| formula | case | theory | remark | result |
|---|---|---|---|---|
| H2O adsorbed at the bare (100) facet of NiO | coverage 0.73 per nm², intact | r2SCAN+rVV10 | no Hubbard U | min. d(O–Ni), adsorbate O to surface Ni 2.11 Å; largest change in O-H bond length on adsorption 0.011 Å |
| methyl alcohol adsorbed on an uncovered nickel (111) surface | coverage 1.20 per nm², intact | r2SCAN+rVV10 | - | min. d(O–Ni), adsorbate O to surface Ni 2.08 Å; largest change in C-O bond length on adsorption 0.021 Å; largest change in O-H bond length on adsorption 0.008 Å; largest change in C-H bond length on adsorption -0.004 Å |